Simulation summary

According to r2SCAN+rVV10, CdBi4Se7 (P-3m1, no. 164) has a ⟨q_Bader⟩(Bi) of 1.11 e, a ⟨q_Bader⟩(Cd) of 0.87 e and a ⟨q_Bader⟩(Se) of -0.76 e.
According to r²SCAN, Al3Cr2Nb4C3 (C2/c, no. 15) has a ⟨q_Bader⟩(Nb) of 1.10 e, a ⟨q_Bader⟩(Cr) of 0.66 e, a ⟨q_Bader⟩(Al) of -0.16 e and a ⟨q_Bader⟩(C) of -1.74 e.
At the r2SCAN+rVV10 level, Sr4AsPCl2 (P2/m, no. 10) shows a ⟨q_Bader⟩(Sr) of 1.46 e, a ⟨q_Bader⟩(As) of -2.00 e, a ⟨q_Bader⟩(P) of -2.04 e and a ⟨q_Bader⟩(Cl) of -0.91 e.
At the r²SCAN level, AlBa2LiO4 (P2_1/m, no. 11) shows a ⟨q_Bader⟩(Li) of 0.88 e, a ⟨q_Bader⟩(Ba) of 1.54 e, a ⟨q_Bader⟩(Al) of 2.53 e and a ⟨q_Bader⟩(O) of -1.62 e.
According to r2SCAN+rVV10, ZrGa3I7 (Cm, no. 8) has a ⟨q_Bader⟩(Ga) of 0.59 e, a ⟨q_Bader⟩(Zr) of 1.99 e and a ⟨q_Bader⟩(I) of -0.54 e.
According to r2SCAN+rVV10, Bi6In8Sr (R-3, no. 148) has a ⟨q_Bader⟩(Sr) of 1.38 e, a ⟨q_Bader⟩(In) of 0.25 e and a ⟨q_Bader⟩(Bi) of -0.56 e.
At the r2SCAN+rVV10 level, C11H18O3S2 (P2_1, no. 4) shows a ⟨q_Bader⟩(C) of 0.24 e, a ⟨q_Bader⟩(H) of 0.04 e, a ⟨q_Bader⟩(O) of -1.10 e and a ⟨q_Bader⟩(S) of -0.02 e.
At the r²SCAN level, TaSrO2N (Pmn2_1, no. 31) shows a ⟨q_Bader⟩(Sr) of 1.60 e, a ⟨q_Bader⟩(Ta) of 2.82 e, a ⟨q_Bader⟩(O) of -1.38 e and a ⟨q_Bader⟩(N) of -1.66 e.
According to r²SCAN, herderite (CaBePO4F) has a ⟨q_Bader⟩(Ca) of 1.69 e, a ⟨q_Bader⟩(Be) of 1.77 e, a ⟨q_Bader⟩(P) of 3.90 e, a ⟨q_Bader⟩(O) of -1.62 e and a ⟨q_Bader⟩(F) of -0.89 e.
According to r2SCAN+rVV10, C8H4ClN2OTl (P2_1/c, no. 14) has a ⟨q_Bader⟩(Tl) of 0.78 e, a ⟨q_Bader⟩(C) of 0.21 e, a ⟨q_Bader⟩(O) of -0.71 e, a ⟨q_Bader⟩(N) of -0.90 e, a ⟨q_Bader⟩(H) of 0.07 e and a ⟨q_Bader⟩(Cl) of -0.25 e.
According to r²SCAN, Zr3Zn2Ga4 (C2/m) has a ⟨q_Bader⟩(Zr) of 1.33 e, a ⟨q_Bader⟩(Zn) of -0.48 e and a ⟨q_Bader⟩(Ga) of -0.76 e.
At the r²SCAN level, Rh6Mg5Sb (Immm, no. 71) shows a ⟨q_Bader⟩(Mg) of 1.59 e, a ⟨q_Bader⟩(Rh) of -1.40 e and a ⟨q_Bader⟩(Sb) of 0.41 e.
At the r2SCAN+rVV10 level, Y4BiTe2Se (P2/m) shows a ⟨q_Bader⟩(Y) of 1.66 e, a ⟨q_Bader⟩(Bi) of -1.81 e, a ⟨q_Bader⟩(Te) of -1.53 e and a ⟨q_Bader⟩(Se) of -1.76 e.
According to r²SCAN, AgHg(CO3)2 (C2/c) has a ⟨q_Bader⟩(Ag) of 1.08 e, a ⟨q_Bader⟩(Hg) of 1.24 e, a ⟨q_Bader⟩(C) of 2.37 e and a ⟨q_Bader⟩(O) of -1.18 e.
According to r2SCAN+rVV10, Rb2Fr2OAt2 (I4/mmm, no. 139) has a ⟨q_Bader⟩(Fr) of 0.76 e, a ⟨q_Bader⟩(Rb) of 0.78 e, a ⟨q_Bader⟩(O) of -1.50 e and a ⟨q_Bader⟩(At) of -0.79 e.
At the r²SCAN level, Al4CuPtBa2 (Amm2, no. 38) shows a ⟨q_Bader⟩(Ba) of 1.16 e, a ⟨q_Bader⟩(Pt) of -3.71 e, a ⟨q_Bader⟩(Cu) of -2.17 e and a ⟨q_Bader⟩(Al) of 0.89 e.
At the r2SCAN+rVV10 level, HgNO3I (Pnma, no. 62) shows a ⟨q_Bader⟩(Hg) of 0.76 e, a ⟨q_Bader⟩(N) of 0.87 e, a ⟨q_Bader⟩(I) of 0.02 e and a ⟨q_Bader⟩(O) of -0.55 e.
At the r2SCAN+U+rVV10 level, VRbBr3 (P6_3cm, no. 185) shows a ⟨q_Bader⟩(Rb) of 0.88 e, a ⟨q_Bader⟩(V) of 1.33 e and a ⟨q_Bader⟩(Br) of -0.73 e.
According to r²SCAN, Ga5IrRu4 (P4/mmm, no. 123) has a ⟨q_Bader⟩(Ru) of -0.57 e, a ⟨q_Bader⟩(Ir) of -0.90 e and a ⟨q_Bader⟩(Ga) of 0.63 e.
According to r2SCAN+rVV10, LiK2AsBr6 (R-3, no. 148) has a ⟨q_Bader⟩(K) of 0.87 e, a ⟨q_Bader⟩(Li) of 0.91 e, a ⟨q_Bader⟩(As) of 1.09 e and a ⟨q_Bader⟩(Br) of -0.62 e.
At the r²SCAN level, GaHf4Ge7 (I-4m2, no. 119) shows a ⟨q_Bader⟩(Hf) of 1.48 e, a ⟨q_Bader⟩(Ga) of -0.23 e and a ⟨q_Bader⟩(Ge) of -0.81 e.
At the r²SCAN level, RhRu2ScC (P4/mmm, no. 123) shows a ⟨q_Bader⟩(Sc) of 1.64 e, a ⟨q_Bader⟩(Ru) of -0.17 e, a ⟨q_Bader⟩(Rh) of -0.33 e and a ⟨q_Bader⟩(C) of -0.96 e.
At the r²SCAN level, Y13La3 (Amm2, no. 38) shows a ⟨q_Bader⟩(La) of -0.20 e.
At the r²SCAN level, NbTi3N4 (Pm-3m, no. 221) shows a ⟨q_Bader⟩(Ti) of 1.79 e, a ⟨q_Bader⟩(Nb) of 2.00 e and a ⟨q_Bader⟩(N) of -1.85 e.